Calculated properties

With DD-r²SCAN, we obtain for an O monovacancy next to a Ti substitutional on Hf (VO–TiHf) in monoclinic hafnium oxide (on the O site with 3 Hf neighbours at a mean 2.08 Å, net spin 0 μB at charge +2 and 1 μB at charge +1) (remark: such values missed their lab check) a vertical PL energy, conduction band electron captured by the defect at q = +2 of 2.09 eV and an E_opt (vertical), electron photoionization to the conduction band from charge +1 of 4.26 eV.

Calculations on the gas-phase ligand exchange Ni(tmeda)Cl2 + SiH(CH3)3 → NiH(tmeda)Cl + SiCl(CH3)3 (tmeda: tetramethylethylenediamine) with PBE0-D3(BJ)//ωB97X-D3(BJ) (remark: not checked against measurements) yield a TS enthalpy relative to isolated reactants (triplet surface, T = 298 K) of 77.4 kJ/mol.

Calculations on SiH2I2(ads) → SiH2I(ads) + I(ads) on Si-terminated CoSi2(111), CH2CHCH2-precovered at 6.3 nm⁻² (1.12 nm² cell) with RPBE//rev-vdW-DF2 (remark: the surface itself rearranges; the search may have missed a lower arrangement of the layer; a lower path may have been missed; no saddle, and the path may rise further; the reactant is unbound in this method, so this means little; the top lies below the separated reactants or products) yield a barrier along the proposed path, relative to the adsorbed reactant of 2.26 eV.

Calculations on the recoil ejection of Cu from the surface of pristine Cu2O(111) (kick along the outward normal to the Cu atom, which has 1 Cu-O bond to the surface and lies 1.23 Å below the highest atom, 1.24 nm² cell at 0 K) with r²SCAN (remark: not checked against measurements) yield a neutral Cu removal energy at frozen geometry of 3.72 eV.

Calculations on the recoil ejection of AlF from the surface of surface obtained by adding 2.2 F atoms per nm² to bare Al(110) (kick along the outward normal to the group AlF as a whole, which has 7 Al-Al bonds to the surface and whose Al lies 1.67 Å below the highest atom, 0.90 nm² cell at 0 K, one trajectory after a recoil of 2.483 eV) with r²SCAN molecular dynamics yield an increase in potential energy at t = 16.58 fs of 0.36 eV, an increase in potential energy at t = 35.56 fs of 0.98 eV, an increase in potential energy at t = 58.45 fs of 1.50 eV, an increase in potential energy at t = 84.6 fs of 1.83 eV, an increase in potential energy at t = 120.56 fs of 2.11 eV and an increase in potential energy at t = 166.33 fs of 2.19 eV.

Calculations on the etch step (*N)2(*NH)Si(NH2) + HF(g) + NH3(g) → (*N)2(*NH)SiF + NH3(g) + NH3(g) (HF replacing NH2, with NH3 as the proton's relay) on amorphous Si3N4 with NH2 and NH surface densities of 4.3 and 4.3 nm⁻² (at the Si that starts bonded to N at 1.71, N at 1.71, N at 1.81 and N at 1.85 Å, whose 1.71 Å bond breaks, 1.16 nm² cell) with r²SCAN+rVV10 (remark: its edge-sharing tetrahedra may be unusually reactive; one patch of a glass that a learned potential made; one site of one small amorphous model; the surface is metastable, as it has a lower form) yield a ZPE(separated products) − ZPE(separated reactants) of 0.02 eV.

Calculations on an ordered monolayer of the phosphonic acid C8H19O3P (R-PO(OH)2 → RPO3H* + ½ H2, R = octyl) on Rh(111) (clean surface) (4.02 molecules per nm², 1 per cell) with optB88-vdW on rev-vdW-DF2 geometries (remark: not checked against measurements) yield a per-molecule reaction energy ΔEr (from the uncoated surface and gaseous reactant, ΔEr < 0 favorable) of -2.47 eV.

With r²SCAN-D4/SMD//B3LYP-D4, we obtain for splitting of Si(OH)2F–CH3 (a cluster mimicking low-k organosilica) at the Si–C bond by HF and H3O⁺ acting together in water (3 further explicit waters, etchant at 1 mol/L, its parts already together, an alternative to the lowest path found, associative path) (remark: this method missed its lab check) a Δ‡G at 25 °C (greatest increase from the reactants or any preceding local minimum) of 139.0 kJ/mol.

Calculations on Ni(CH3N(CH3)CH2C(CH3)O) adsorbed on Al-terminated NiAl(100) with r²SCAN+rVV10//rev-vdW-DF2 (remark: the same calculation in rev-vdW-DF2 missed its lab check) yield an E_form (ref. Ni(s), CH4(g), H2O(g), NH3(g), H2(g)) of 2.82 eV.

With PBEsol on rescaled r²SCAN geometries, we obtain for B in an interstitial position (B_{i}) in trimolybdenum silicide (Pm-3n) (most stable site, B taken from B2H6 with release of H2) (remark: not checked against measurements) an E_sol (no ZPE) of 3.45 eV and a solution energy E_sol with r²SCAN ZPE of 3.13 eV.

Calculations on an ordered monolayer of the carboxylic acid C12H22O2 (R-COOH → RCOO* + ½ H2, R = undec-10-enyl) on bare Ru(0001) (4.54 molecules per nm², 2 per cell) with BEEF-vdW on rev-vdW-DF2 geometries (remark: this kind of calculation missed its lab check; such changes were mostly too negative) yield a ΔΦ of -1.25 eV.

Calculations on gaseous As(SMe)3 (name: tris(methanethiolato)arsine) with ωB97M-V without VV10//ωB97X-D3(BJ) (remark: not checked against measurements) yield a rotationally averaged electronic polarisability in the static limit of 20.5 Å3.

With ωB97X-D3(BJ), we obtain for gaseous TaCl4(Me-amd)⁻ (doublet, anion of: tetrachloro(N,N'-dimethylacetamidinato)tantalum) a distance from the Ta centre to the nearest ligand Cl atom of 2.379 Å, a longest Ta(center)–Cl(ligand) distance of 2.441 Å, a distance from the Ta centre to the nearest ligand N atom of 2.145 Å, a longest Ta(center)–N(ligand) distance of 2.151 Å, a smallest Cl–Ta–Cl valence angle of 90 degrees and a largest Cl–Ta–Cl bond angle of 178 degrees.

Calculations on a free-standing 1.31 nm thick (110) film of Ru2Al3 (I4/mmm) (6 atomic layers, 300 K, current along [1-1-1]) with PBEsol + non-self-consistent spin-orbit coupling on rescaled r²SCAN geometries (remark: not checked against measurements) yield a conductance per unit width in the ballistic limit (Fermi energy shifted by -0.2 eV) of 5.52 G₀/nm, a conductance per unit width in the ballistic limit (Fermi energy shifted by -0.1 eV) of 5.43 G₀/nm, a conductance per unit width in the ballistic limit (Fermi energy shifted by +0.1 eV) of 6.09 G₀/nm and a conductance per unit width in the ballistic limit (Fermi energy shifted by +0.2 eV) of 5.17 G₀/nm.

Calculations on H2 adsorbed on the Al/Ir-terminated (110) surface of IrAl precovered with Al at 3.9 nm⁻² (1.02 nm² cell) with rev-vdW-DF2 yield an intra-adsorbate H–H bond length of 0.75 Å.

With r²SCAN on r²SCAN+rVV10 geometries, we obtain for a free-standing (-111) film of 6 cation layers cut from monoclinic (P21/c) Hf0.5Zr0.5O2 (Hf and Zr in alternate planes, bare, doped with 1 Be for Hf and 1 O vacancy per 44 Å² cell, dopants in the outermost cation layer) (remark: the same calculation in r2SCAN+rVV10 missed its lab check) a segregation energy of Be from the film's middle, negative if favorable of -2.030 eV per Be.

With r²SCAN ΔSCF on r²SCAN+rVV10 geometries, we obtain for a surface Ti atom (bonded to 7 Si, and to O and C of the adsorbate; level with the adsorbate-free surface's top heavy atom) beside intact adsorbed COS on pristine (001) facet of C54-type TiSi2 (coverage 0.64 per nm²) (remark: its lab check passed, but had no case like this; the thin slab distorts; the surface is metastable, as it has a lower form; partly dissociated, with a bond stretched by over 18%) a Ti 2p3/2 BE shift from the substrate signal of 0.66 eV, an initial-state term of ΔEB(Ti 2p3/2) relative to the substrate line of 0.91 eV and a screening component of the substrate-referenced titanium 2p3/2 binding-energy shift of -0.25 eV.

With HSE06 ΔSCF on r²SCAN geometries, we obtain for a Ga substitutional on Si next to a B substitutional on C (GaSi–BC) in 4H-silicon carbide (4H polytype, charge 0, on the C site with 4 Si at 1.89 Å and the Si site with 4 C at 1.89 to 1.90 Å, atom: Ga with 3 C at 1.96 Å and 1 B at 2.30 Å, part of the defect) (remark: such values missed their lab check, which had only other elements) a Ga 2p core-level binding energy shift relative to substitutional Ga on the Si site in charge state -1 of 1.21 eV.

Calculations on Pd on Al's site in AlSb (F-43m) with G₀W₀@r²SCAN + r²SCAN+rVV10 relaxation energies (remark: spin-orbit coupling matters here, and is left out; less sure for a partly filled d or f shell; a doubtful quasiparticle; not converged with the cell's size; not checked against measurements) yield an ε(-/0) − Ev of 0.84 eV.

With r²SCAN, we obtain for a Mo substitutional on Sn (MoSn) in rutile tin dioxide (in its lowest form at each charge) (remark: the supercell may bias an open shell's anisotropy; not checked against measurements) a lowest eigenvalue of the elastic dipole tensor in charge state 0 (positive for lattice expansion) of -2.6 eV, an intermediate eigenvalue of the elastic dipole tensor in charge state 0 (positive for lattice expansion) of -2.0 eV and a largest principal value of the elastic dipole tensor in charge state 0 (positive for lattice expansion) of -0.5 eV.

Calculations on an O atom (bonded to 1 Ga and 3 Zn; 3.51 Å from the defect) at interstitial H (charge -1; as H on metal; nearest metals Zn at 1.8 Å, Ga at 1.8 Å, Zn at 2.2 Å, Zn at 2.5 Å and Zn at 2.7 Å) in amorphous In-Ga-Zn oxide (In:Ga:Zn = 1:1:4) with HSE06 on r²SCAN geometries (remark: such values missed their lab check; a learned potential made the glass; usually not the lowest form at this charge) yield an oxygen-17 quadrupolar coupling C_Q of 2.61 MHz.

Calculations on the nearest metal to an H on metal at interstitial H (charge -1) in In-Ga-Zn oxide (amorphous, 1:4:1 metal atomic ratio) with LAK on r²SCAN geometries (remark: such values missed their lab check, which had only other elements; a learned potential made the glass; some sites include a lasting rearrangement of the glass; most sites probably have a lower form) yield a 6-site mean of the magnitude of C_Q = eQV_zz/h for In-115 where the atom in question is In of 181 MHz, a ¹¹⁵In quadrupole coupling e²qQ/h (C_Q), smallest magnitude among 6 sites occupied by In of 95 MHz, a largest absolute ¹¹⁵In quadrupole coupling constant C_Q among 6 sites where the atom is In of 280 MHz, a variability (1 SD) in the magnitude of the ¹¹⁵In QCC (C_Q) across 6 In-occupied sites of 66 MHz, an average of abs(C_Q) for indium-115 over the 3 sites where it is bound to 4 O and 1 H of 151 MHz and an average of abs(C_Q) for indium-115 over the 3 sites where it is bound to 5 O and 1 H of 211 MHz.

Calculations on the gas-phase silylation CrO2Cl2 + SiHCl3 → CrO2(SiCl3)Cl + HCl with ωB97X-D3(BJ) (remark: a species has a lower, rearranged form) yield a distance between the newly bonded Cr and Si atoms in the first product of 2.37 Å, a Mayer bond order of the new Cr-Si bond in the first product of 0.80 and a Cr Hirshfeld charge (first product) of 0.58 e.

Calculations on an H atom (neighbours Ga at 1.79 Å (which has 4 O), Zn at 1.99 Å (3 O), In at 2.07 Å (4 O); nearest O at 2.47 and 2.56 Å; H at 2.28 Å) at an O vacancy holding two H (charge +2; as one H on metal and a hydroxyl; the missing O was bonded to 1 In, 2 Ga and 1 Zn; nearest metals Ga at 1.7 Å, Zn at 2.0 Å, In at 2.2 Å, Ga at 2.9 Å and In at 3.8 Å) in In-Ga-Zn oxide (amorphous, 2:1:1 metal atomic ratio) with LAK on r²SCAN geometries (remark: such values missed their lab check, which had only other elements; a learned potential made the glass) yield a quadrupolar coupling C_Q(²H) of -0.028 MHz and a η (EFG) of 0.27.

With r²SCAN, we obtain for migration of the Ga interstitial in tantalum nitride (P-62m) (remark: not checked against measurements; may not be converged with the cell's size) a formation energy of the highest transition state for Ga migration, referenced to bulk Ga of 11.09 eV.

With r²SCAN-D4//ωB97X-D3(BJ), we obtain for the gas-phase protolysis SiH2Cl2 + CH3C(O)OH → SiHCl2OC(CH3)(O) + H2 a molar reaction enthalpy ΔrH at T = 298 K of -87.7 kJ/mol.

With CCSD(T)//ωB97X-D3(BJ), we obtain for the gas-phase dissociative electron attachment e⁻ + RhCp(OH2) → RhCp⁻ + H2O (remark: not checked against measurements) a thermochemical onset at 0 K of -0.12 eV.

With PBE0-D3(BJ)//ωB97X-D3(BJ), we obtain for the intermediate complex on the reactant side of the transition state for the gas-phase insertion SiCl(CH3)3 + SiHCl → CH3SiHClSiCl(CH3)CH3 (singlet) (remark: not checked against measurements) an enthalpy relative to the separated reactants at 298 K of -42.7 kJ/mol.

Calculations on aqueous Y-O scission with F⁻ as the etching species (YCl2(H2O)-OY(OH)2(H2O) cluster for Y2O3) (3 further explicit waters, etchant at 1 mol/L, a path on which the metal first binds the new group) with PBE0-D3(BJ)/SMD//B3LYP-D4 (remark: this method missed its lab check; the metal has fewer neighbors than in many solids, so may react far more easily than its film; the metal may hold too few waters; ωB97M-V's barriers on metals are below measured ones; forms with a further bridge, which can be much lower, were left out) yield a Δ‡G at 25 °C (greatest increase from the reactants or any preceding local minimum) of 47.7 kJ/mol and a log10 of the pseudo-first-order Eyring rate constant per bond in s⁻¹ at 25 °C and 1 mol/L etchant of 4.4.

Calculations on a Cl atom (bonded to Al, and to Co of the surface; one of 3 alike) of intact adsorbed AlCl3 on bare Co(0001) (coverage 1.19 per nm²) with r²SCAN+rVV10 (remark: at best metastable, as a reacted form is lower) yield an interatomic distance between bonded Cl and Al atoms of 2.19 Å, a Cl–Co bond length to the surface of 2.58 Å and a Δz above the uppermost heavy atom of the adsorbate-free surface of 2.7 Å.

With r²SCAN on HSE06 geometries, we obtain for a Sn substitutional on Ga next to a Mg substitutional on Ga (SnGa–MgGa) in monoclinic gallium oxide (charge +1, spin 1/2, on the Ga site with 6 O at a mean 2.00 Å and the Ga site with 6 O at a mean 2.00 Å, about C1 symmetry, nucleus: Ga with 6 O at 1.93 to 2.09 Å, 2.09 Å from the atom with the most spin) a ⁶⁹Ga nuclear quadrupole coupling eQV_zz/h of 16.0 MHz and a Voronoi spin population of the atom of -0.006 electrons.

With HSE, we obtain for an In monovacancy next to a N substitutional on O (VIn–NO) in cubic indium oxide (on the In site with 6 O neighbours at a mean 2.19 Å, net spin 1 μB at charge +3 and 0 μB at charge +2) (remark: it has rearranged away from the named sites; one charge is never the lowest (negative U); the same atoms are lower as another defect; the host also self-traps holes; such barriers missed their lab check, and real ones can be far lower) a classical hole capture barrier at charge +2 from the configuration coordinate diagram of 0.14 eV.